tetragonal Rb2CaFeF6 in I4/mmm by r2SCAN+U → effective DOS Nv (T = 300 K) 1.8e+21 cm^-3, ΔE to VB top of opposite spin 1.84 eV
Na2PuF6 in Immm by r²SCAN → effective DOS Nv (T = 300 K) 6.7e+20 cm^-3, separation of the two highest valence bands in the VBM spin channel 0.41 eV, ΔE to VB top of opposite spin 2.13 eV